Fe<sub>2</sub>Pt<sub>2</sub>O<sub>7</sub> [#227] by r2SCAN+U -> mean Bader basin volume (Fe) 8.2 Å³, mean Bader basin volume (Pt) 12.7 Å³, mean Bader basin volume (O) 10.4 Å³
ScZrPt2 [Amm2] by r²SCAN -> states at Fermi level with spin-orbit coupling 0.54 per eV per atom, cohesive energy with spin-orbit coupling 6.20 eV/atom